Within LDA, monoclinic La2SeSO6Cl2 [Pm] is found to have a formation energy per atom of -2.37 eV per atom.
Y6Al2O [Fm-3m] was studied in PBEsol, where its formation energy per atom equals -0.86 eV per atom.
trigonal BaRhAsO6 [P312] was studied in LDA (remark: doubtful: the cell isn't fully relaxed), where its formation energy per atom equals -1.84 eV per atom.
triclinic PbMg2CdTeSSe2 [P1] was studied in PBEsol+SOC (remark: doubtful: it includes the strain energy of another functional's geometry), where its formation energy per atom equals -0.73 eV per atom.
Within AM05, tetragonal Li2ScGaTe4 [I-4] (remark: doubtful: it includes the strain energy of another functional's geometry) is found to have a formation energy per atom of -0.75 eV per atom.
Within PBEsol, rhombohedral In3Al4P4As3 [R3m] is found to have a formation energy per atom of -0.35 eV per atom.
Within RPA@r²SCAN, tetragonal Ir2NiGa [P4/mmm] (remark: doubtful: it includes the strain energy of another functional's geometry) is found to have a formation energy per atom of -0.22 eV per atom.
Within MS-B86bl, tetragonal BaPdN [P42/mmc] (remark: doubtful: it includes the strain energy of another functional's geometry) is found to have a formation energy per atom of -0.37 eV per atom.
Within PET-OMAD-S (machine-learned potential), tetragonal Ti3Au2Ga [P4/mmm] is found to have a formation energy per atom of -0.46 eV per atom.
Within HSE06, In4N3Sb [Pmm2] is found to have a formation energy per atom of 0.24 eV per atom.
Within HSE06, hexagonal Mg3Ru [P63/mmc] is found to have a formation energy per atom of 0.02 eV per atom.
TaNbRu6 [P4/mmm] was studied in PET-OMAD-S (machine-learned potential), where its formation energy per atom equals -0.16 eV per atom.
Within PBEsol, cubic MgTlBi [F-43m] is found to have a formation energy per atom of -0.11 eV per atom.
Within PET-OMat-S (machine-learned potential), monoclinic MgSn5Te6 [C2/m] is found to have a formation energy per atom of -0.38 eV per atom.
Within PET-OMat-S (machine-learned potential), cubic MgZrCo4 [F-43m] is found to have a formation energy per atom of -0.23 eV per atom.
tetragonal ZrIn2Si [I4/mmm] was studied in PBEsol, where its formation energy per atom equals -0.26 eV per atom.
Ga3AlP3As [Pmm2] was studied in HSE06, where its formation energy per atom equals -0.55 eV per atom.
Within r2SCAN, monoclinic Sn4AsSbBr2 [P2/m] is found to have a formation energy per atom of -0.28 eV per atom.
tetragonal MgCd4Se2Te3 [I-4m2] was studied in r2SCAN, where its formation energy per atom equals -0.77 eV per atom.
WAu5 [R32] was studied in SevenNet-0 (machine-learned potential), where its formation energy per atom equals 0.32 eV per atom.
tetragonal Tl2CaF4 [I4/mmm] was studied in r2SCAN, where its formation energy per atom equals -2.83 eV per atom.
orthorhombic InAl3AsSb3 [Amm2] was studied in r²SCAN+D3(BJ), where its formation energy per atom equals -0.28 eV per atom.
Within PET-MAD-S 1.6 (machine-learned potential), monoclinic Ba2CN2BrI [Cm] is found to have a formation energy per atom of -1.65 eV per atom.
tetragonal BaSrCa2Cu [P4/mmm] was studied in r²SCAN+SOC, where its formation energy per atom equals 0.01 eV per atom.